Task: estimate the r2SCAN result for BaInSn4 in No. 216.
Answer: field gradient Vzz (Ba) 0.00 ×10²¹ V/m², field gradient Vzz (In) 0.00 ×10²¹ V/m², field gradient Vzz (Sn) 5.85 ×10²¹ V/m² and field gradient's asymmetry (Sn) 0.00

Q: What does r2SCAN+rVV10 give for BeRa2Sb2 in No. 72?
A: The field gradient Vzz (Ra) is -10.4 ×10²¹ V/m², the field gradient's asymmetry (Ra) is 0.91, the field gradient Vzz (Be) is 0.026 ×10²¹ V/m², the field gradient's asymmetry (Be) is 0.34, the quadrupole coupling size (Be) is 0.034 MHz and the highest NQR line (Be) is 0.017 MHz.